tetragonal CuO (cupric oxide) [P4_2/mmc], external pressure of 6 GPa | PBE+D3(BJ) | electronic DOS in a window of about ±0.2 eV centered on the Fermi energy: 0.553 states/eV per atom | average Fermi velocity: 3.005 10⁵ m/s
L12 Al3Lu [Pm-3m], (001) plane strained biaxially by +2%, remaining dimensions unchanged | DFT (PBE) | electronic DOS in a window of about ±0.2 eV centered on the Fermi energy: 0.378 states/eV per atom | total energy per atom referenced to zero strain: 7.763 meV/atom | average in-plane stress (σ_xx + σ_yy)/2 (tensile > 0): 3.581 GPa
hexagonal WZrN2 [P-6m2], external pressure of 7.5 GPa | LAK | electronic DOS in a window of about ±0.2 eV centered on the Fermi energy: 0.099 states/eV per atom
orthorhombic WV2TiN4 [Pmm2], (001) plane strained biaxially by +1.6%, remaining dimensions unchanged | DFT (PBE) | electronic DOS in a window of about ±0.2 eV centered on the Fermi energy: 0.138 states/eV per atom | total energy per atom referenced to zero strain: 11.84 meV/atom | average in-plane stress (σ_xx + σ_yy)/2 (tensile > 0): 12.51 GPa
L12 GaFe3 | DFT (PBE) | electronic DOS in a window of about ±0.2 eV centered on the Fermi energy: 0.493 states/eV per atom | average Fermi velocity: 2.714 10⁵ m/s | spin polarisation of the electronic states near the Fermi level: -15.51 % | largest local spin magnetic moment μ_spin: 2.373 μ_B; vs measured: GaFe3 (Fm-3m): ordered moment 2.18 μB (for Fe, 298 K, site D)
monoclinic Cu2AgCo [C2/m], (001) plane strained biaxially by +3%, remaining dimensions unchanged | DFT (PBE) | electronic DOS in a window of about ±0.2 eV centered on the Fermi energy: 0.895 states/eV per atom | average Fermi velocity: 2.848 10⁵ m/s | spin polarisation of the electronic states near the Fermi level: -63.59 % | largest local spin magnetic moment μ_spin: 1.674 μ_B | total energy per atom referenced to zero strain: 18.73 meV/atom | average in-plane stress (σ_xx + σ_yy)/2 (tensile > 0): 7.606 GPa
cubic Cu (copper) [Fm-3m] | DFT (PBE) | electronic DOS in a window of about ±0.2 eV centered on the Fermi energy: 0.293 states/eV per atom | average Fermi velocity: 11.26 10⁵ m/s
Zr2NiAuIn [Cmmm], +3.6% shear strain between [001] and [010] | revPBE | electronic DOS in a window of about ±0.2 eV centered on the Fermi energy: 0.629 states/eV per atom | total energy per atom referenced to zero strain: 5.136 meV/atom | shear component of the stress tensor: 2.389 GPa